Computed values

Crystal	Case	Functional	Remark	Reaction enthalpy at 298 K [eV]
reaction Co(Me-amd)2(g) + 2 SiH4(g) → CoSi2(s) + C2H4(g) + C2H2(g) + 4 HCN(g) + 8 H2(g)	Me-amd: N,N'-dimethylacetamidinate	ωB97M-V with measured sublimation enthalpies and rev-vdW-DF2's formation energy of the solid	this method missed its lab check	5.67
reaction Rh(C2H4)2(acac)(g) + 13/2 H2(g) → Rh(s) + 2 CO(g) + 7 CH4(g)	acac: acetylacetonate	ωB97M-V with measured sublimation enthalpies	this method missed its lab check	-5.61